Calculated properties

Crystal  Case  Functional  Remark  Adsorption energy (negative if bound) [eV]
SiH4 adspecies on the Si termination of Mo3Si(110)  -  rev-vdW-DF2  this method missed its lab check  -1.39
SiF2 on mono-H-terminated Si(100)-(2×1), both dimer atoms carrying one H each  molecular adsorption, coverage 0.85 nm⁻²  r2SCAN+rVV10  not checked against measurements; at best metastable, as a reacted form is lower in r2SCAN+rVV10  -0.41